A C atom (bonded to 3 H and C) of intact adsorbed EtSH on clean Cu(111) (coverage 1.14 per nm²) was studied in r2SCAN on r2SCAN+rVV10 geometries, where its Bader charge of C (ground state) equals -0.01 e.
the surface reaction Al(CH3CH(CH2)CH3)F2(ads) → AlF2(ads) + CH3CH(CH2)CH3(ads) on CoAl(110), Al/Co-terminated was studied in r2SCAN+rVV10//rev-vdW-DF2 (remark: this method puts whole depositions too far uphill; the slab's lower magnetic state isn't used), where its reaction energy (each species adsorbed separately) equals -0.35 eV.
Within ωB97M(2)//PBE0-D3(BJ), the gas-phase reaction GeH3(SH) → GeH2 + H2S (remark: not checked against measurements) is found to have a reaction enthalpy at 298 K of 189.8 kJ/mol.
gaseous Rh(acac)3 (name: tris(acetylacetonato)rhodium) was studied in ωB97M-V//ωB97X-D3(BJ), where its Rh 4d share of the extra electron's orbital in the relaxed anion equals 66 %, its O 2p share of the extra electron's orbital in the relaxed anion equals 23 % and its root-mean-square radius of the extra electron's orbital in the relaxed anion equals 1.7 Å.
an isolated pair of neutral Ge and In atoms (lowest electronic state found, head-on collision, by centre-of-mass energy) was studied in scalar-relativistic ωB97M-V (remark: not checked against measurements), where its distance of closest approach (at 1 eV) equals 1.991 Å, its distance of closest approach (at 3 eV) equals 1.860 Å, its distance of closest approach (at 10 eV) equals 1.634 Å, its distance of closest approach (at 30 eV) equals 1.389 Å, its distance of closest approach (at 100 eV) equals 1.120 Å and its distance of closest approach (at 300 eV) equals 0.890 Å.
Within r²SCAN, an O atom (bonded to 1 In, 1 Ga and 2 Zn; 3.91 Å from the defect) at interstitial H (charge +1; as a hydroxyl; nearest metals Zn at 2.2 Å, Ga at 2.4 Å, In at 2.5 Å, In at 2.8 Å and In at 2.9 Å) in amorphous In-Ga-Zn-O (In:Ga:Zn = 5:1:3) (remark: not checked against measurements; a learned potential made the glass; without the cell's charged background, about 0.2 eV higher per unit of positive charge; with the core hole its sign may differ) is found to have an initial-state O 1s binding-energy shift (relative to its element's mean in the defect-free film) of 0.10 eV and an initial-state O 1s binding-energy shift (relative to the same atom without the defect) of 0.05 eV.
Within HSE06, P21/c ZrO2 co-doped with 3.12% La and 3.12% Y on the cation sublattice, charge-compensated by vacancies on 1.56% of O sites (stress-free, one quasi-random Zr30LaYO63 cell) (remark: not checked against measurements) is found to have a mean optical permittivity of 4.46.
Within ωB97M-V without VV10//ωB97X-D3(BJ), gaseous Mo(NtBu)2Me2 (name: bis(tert-butylimido)dimethylmolybdenum) is found to have a dipole moment of 1.30 D.
the cleavage of the Si–N bond in the silicon nitride model cluster Si(NH2)3-NH2 by aqueous HF2⁻ in the presence of NH4⁺ (3 further explicit waters, etchant at 1 mol/L, its parts already together, associative path) was studied in ωB97M-V/C-PCM//B3LYP-D4 (remark: this method missed its lab check; the change with temperature is unreliable; ωB97M-V's Si-N barriers are far below those from measured etch rates), where its log10 of the Eyring rate per bond in s⁻¹ (80 °C, 1 mol/L of preassociated etchant) equals 4.6.
the Al-terminated (001) surface of θ-CuAl2 with one first-layer Al atom replaced by N (N relaxes off the site) was studied in BEEF-vdW on rescaled rev-vdW-DF2 geometries (remark: the same calculation in rev-vdW-DF2 missed its lab check on pure metals), where its substitution energy (N taken from gaseous NH3 minus 3/2 H2, Al returned to solid Al) equals 0.52 eV.
NbNiTe5 in No. 63 (r2SCAN structure, axes a < b < c) was studied in LAK (remark: without dispersion, so weakly bound layers or chains may lie too far apart), where its ballistic conductance per area (across the (111) plane) equals 0.271 ×10¹⁵ S/m².
Within r²SCAN, zinc(II) oxide (ZnO) in No. 186 (wurtzite structure, in shear on (11-20) along [0001], other stresses relaxed) is found to have a volume change (at 1.4% shear strain) of 0.0 %, a volume change (at 3.5% shear strain) of -0.1 %, a volume change (at 7% shear strain) of -0.2 %, a volume change (at 10.5% shear strain) of -0.5 %, a volume change (at 14% shear strain) of -0.9 % and a volume change (at 17.5% shear strain) of -1.4 %.
Within r2SCAN+rVV10, NH3 adsorbate on a hydroxylated monoclinic HfO2(-111) surface with terminal and bridging OH coverages of 2.3 and 2.3 per nm², respectively (coverage 0.76 per nm², intact) (remark: not checked against measurements) is found to have an adsorption energy (negative if bound) of -1.47 eV.
Within r²SCAN, P42/nmc tetragonal ZrO2, Mg on 3.12% of cation sites, compensating O vacancies on 1.56% of O sites (clamped to the polar phase's (111) plane at -2% biaxial strain, in its own lowest orientation, one quasi-random Zr31MgO63 cell) (remark: not checked against measurements) is found to have a mean optical permittivity of 4.97.
Within PBEsol on r2SCAN geometries, an extra Al atom in amorphous Cu50Zr50 (relaxed from the largest voids, mean over sites) (remark: the same calculation in r2SCAN missed its lab check; a learned potential made the glass; other atoms move most in some hops; single hops understate the barrier to diffusion) is found to have a barrier of the easiest single hop of 0.67 eV.
Within r²SCAN, an O atom (bonded to 1 In and 2 Zn at 1.87 to 2.05 Å) in amorphous InGaZnO4 generated with a cooling rate of 270 K/ps (defect-free, quenched sample 6) (remark: such values missed their lab check; a learned potential made the glass) is found to have a quadrupole coupling C_Q of ¹⁷O of 3.83 MHz and a field-gradient asymmetry η of 0.39.
Within HSE06, an interstitial phosphorus atom (P_i) in beta-silicon carbide (in the lowest form on its migration path) (remark: a rival form or path lies close; not checked against measurements) is found to have a lowest principal value of the elastic dipole (positive if it expands the crystal) (charge +1, Fermi level at the valence band top) of 28.8 eV, a middle principal value of the elastic dipole (positive if it expands the crystal) (charge +1, Fermi level at the valence band top) of 31.3 eV and a highest principal value of the elastic dipole (positive if it expands the crystal) (charge +1, Fermi level at the valence band top) of 46.5 eV.
O_i migration in tantalum metal (Ta) in No. 229 (under 1 bar each of H2O and H2, as if the solution stayed dilute and no compound formed) was studied in RPBE + harmonic transition-state theory on rescaled r2SCAN geometries and vibrations (remark: the same calculation in r2SCAN missed its lab check on diffusivities; beyond the dilute limit, so only a formal value), where its log10 of the permeability in atoms/(m s) (100 °C) equals 23.1, its log10 of the permeability in atoms/(m s) (400 °C) equals 21.9 and its log10 of the permeability in atoms/(m s) (800 °C) equals 21.5.
Hf2Ga in No. 140 (r2SCAN structure) was studied in r2SCAN with spin–orbit coupling, where its product ρλ of resistivity and mean free path (constant mean free path, along a) equals 15.6 ×10⁻¹⁶ Ω m², its product ρλ of resistivity and mean free path (constant mean free path, along c) equals 8.20 ×10⁻¹⁶ Ω m² and its product ρλ of resistivity and mean free path (constant mean free path, from the conductivity's mean over directions) equals 12.0 ×10⁻¹⁶ Ω m².
Within r2SCAN+rVV10, a free-standing Hf0.5Zr0.5O2 slab (parent phase: monoclinic P21/c, orientation: (111), cation layers: 5) (Hf and Zr in alternate planes, in-plane lattice relaxed, with areas as cut, bare) (remark: the same calculation in HSE06 missed its lab check; the k-mesh can miss a band edge) is found to have an ionisation energy (from the bulk band edge, mean of both faces) of 7.25 eV.
Within ωB97M-V//ωB97X-D3(BJ), gaseous BMe(OtBu) (name: (tert-butoxo)(methyl)boron) is found to have a B 2p share of the extra electron's orbital in the relaxed anion of 39 %, a B 2s share of the extra electron's orbital in the relaxed anion of 26 %, a H 1s share of the extra electron's orbital in the relaxed anion of 7 %, a O 2p share of the extra electron's orbital in the relaxed anion of 5 %, a C 2p share of the extra electron's orbital in the relaxed anion of 4 % and a share of the extra electron's orbital in the relaxed anion that lies outside the free atoms' occupied shells of 16 %.
Within r2SCAN+rVV10, Mo(110) surface is found to have a d-band centre of top-layer Mo relative to the Fermi level of -0.22 eV.
Interstitial S in Au in Fm-3m was studied in r²SCAN, where its relaxation volume (216-site supercell) equals 31.9 Å³, its distance from the defect atom to the nearest Au atom equals 2.30 Å and its Bader charge of the S defect atom equals -0.25 e.
Aluminum on a ruthenium site at a coherent twin boundary (CTB) on (10-12) in ruthenium metal (Ru) in No. 194 was studied in RPBE on r2SCAN geometries (remark: not checked against measurements; the reference site may not be converged), where its segregation energy (on the tighter site in the fault plane, negative if bound) equals -0.474 eV.
Ta_W with adjacent adsorbed H in monolayer 2H-WS2 without substrate was studied in rev-vdW-DF2, where its most stable charge with Fermi level in mid gap equals 0.00 e.
the first intermediate in the aqueous cleavage of the Si-Ge bond of SiH(OH)2-GeH3 (a cluster model of SiGe) by OH⁻ (3 further explicit waters, etchant at 1 mol/L, associative path; at this point: adduct) was studied in ωB97M-V/SMD//B3LYP-D4, where its Si-Ge Wiberg bond order (bond to the leaving group) equals 0.83, its intrinsic atomic orbital charge on the central Si equals 1.32 e and its intrinsic atomic orbital charge on the leaving Ge equals 0.06 e.
the reaction Mo(Cp)* → Mo(cyclo[CCHCHCHCH])* + H* on Si-terminated Mo3Si(110) was studied in RPBE//rev-vdW-DF2, where its activation barrier from the adsorbed reactant equals 1.82 eV.
An O atom (bonded to 3 In; 2.67 Å from the defect) at interstitial H (charge -1; as a hydroxyl; nearest metals In at 2.3 Å, Zn at 2.4 Å, In at 2.5 Å, Zn at 2.5 Å and In at 2.7 Å) in amorphous In-Ga-Zn-O (In:Ga:Zn = 4:1:1) was studied in r²SCAN (remark: such values missed their lab check; a learned potential made the glass; it may ionize in a larger cell; metals trap two of the electrons, and in HSE06 such forms are almost never as stable as charge +1), where its quadrupole coupling C_Q of ¹⁷O equals 4.10 MHz and its field-gradient asymmetry η equals 0.48.
Within r2SCAN+rVV10, the 8-formula-unit anatase TiO2 cell containing 2 substitutional La_Ti and 2 interstitial Li_i (lowest arrangement found, stress-free) (remark: this method missed its lab check; the anatase cell is partly reconstructed; these methods wrongly put other TiO2 phases below rutile) is found to have an energy relative to the rutile phase of -160.1 meV per formula unit.
the (100) 180° DW in polar Pca21-phase ZrO2 (with the tetragonal pattern reversed and the polar layers shifted by half a cell) was studied in r²SCAN (remark: not checked against measurements), where its wall energy equals 754.4 mJ/m², its barrier for the whole wall to move one step (with oxygen staying in its cation tetrahedron) equals 244.7 mJ/m² and its change in polarization across the wall (with oxygen staying in its cation tetrahedron) equals 103.1 μC/cm².
Within ωB97M-V//ωB97X-D3(BJ), the dissociation of gas-phase RuOCl3⁺ into RuCl3⁺ and O (remark: not checked against measurements) is found to have a dissociation energy at 0 K of 3.59 eV.
the helium–selenium neutral-atom pair in isolation (lowest electronic state found, head-on collision, by centre-of-mass energy) was studied in scalar-relativistic LDA (remark: not checked against measurements), where its distance of closest approach (at 1000 eV) equals 0.2336 Å and its distance of closest approach (at 3000 eV) equals 0.1336 Å.